Calculated properties

| Formula | Space group | Theory | Lowest optical phonon at the zone centre (negative if imaginary) [cm⁻¹] |
|---|---|---|---|
| Ta4NiCo | I422 | SevenNet-l3i5 (machine-learned potential) | 76.46 |
| KAuTe | F-43m | optB88-vdW | 10.98 |